r2SCAN-D4//ωB97X-D3(BJ) run on process CH₂FCH₂(g) + e⁻ → CH₂FCH⁺(g, rearranged) + H(g) + 2e⁻, parent molecule: 2-fluoroethyl radical (remark: not checked against measurements) finished: thermochemical threshold energy at 0 K = 11.54 eV
CCSD(T)//ωB97X-D3(BJ) run on gas-phase electron-impact dissociative ionization SiH(SiH₃)₂ + e⁻ → SiH₃⁺ + SiH₃SiH + 2e⁻ (remark: not checked against measurements) finished: thermochemical threshold energy at 0 K = 10.63 eV
r2SCAN-D4//ωB97X-D3(BJ) run on gas-phase dissociative electron attachment e⁻ + ZnCl(NMe2) → Zn(NMe2)⁻ + Cl (remark: not checked against measurements) finished: thermochemical threshold energy at 0 K = 3.18 eV
r2SCAN-D4//ωB97X-D3(BJ) run on the gas-phase dissociative ionization e⁻ + Ir(CO)(PH3) → Ir(PH3)⁺ + CO + 2 e⁻ (remark: not checked against measurements) finished: thermochemical threshold energy at 0 K = 10.13 eV